A15 Mo3Ge (Pm-3n), dilute Mg solute by r²SCAN (remark: it replaces Ge) -> solution energy E_sol at solute saturation 0.86 eV, volume change of the host lattice 2.5 Å³ per solute atom
HfCrP (Pnma), dilute Nb solute by r²SCAN (remark: it replaces Hf) -> solution energy E_sol at solute saturation 0.10 eV, volume change of the host lattice -3.2 Å³ per solute atom
WCo7 (P-6m2), dilute Si solute by r²SCAN (remark: it replaces W) -> solution energy E_sol at solute saturation -0.55 eV, volume change of the host lattice -2.7 Å³ per solute atom
tetragonal W5Si3, dilute-limit Ni incorporation by r²SCAN (remark: it replaces Si) -> solution energy E_sol at solute saturation -0.12 eV, volume change of the host lattice -0.6 Å³ per solute atom
Mn3Pd5 (Cmmm, orthorhombic), dilute-limit Al incorporation by r²SCAN (remark: it replaces Mn) -> solution energy E_sol at solute saturation 0.07 eV, volume change of the host lattice -1.7 Å³ per solute atom
L12 FePt3 (Pm-3m, cubic), dilute-limit Ni incorporation by r²SCAN (remark: it replaces Pt) -> solution energy E_sol at solute saturation 0.16 eV, volume change of the host lattice -4.0 Å³ per solute atom, magnetic moment m of the solute 1.0 μ_B
Mo2N (I41/amd, tetragonal), dilute-limit Co incorporation by r²SCAN (remark: it replaces Mo) -> solution energy E_sol at solute saturation 0.70 eV, volume change of the host lattice -2.5 Å³ per solute atom, magnetic moment m of the solute 1.7 μ_B
Ir3Ge7 (Im-3m), dilute As solute by r²SCAN (remark: it replaces Ge) -> solution energy E_sol at solute saturation 0.88 eV, volume change of the host lattice 3.0 Å³ per solute atom